Ti4Ag7Au in I4mm / GGA-PBEsol (remark: doubtful: the cell and its end members may not have kept one structure) / energy relative to the composition-weighted average of TiAg2 and TiAu2 in their P4/nmm forms 17.30 meV per atom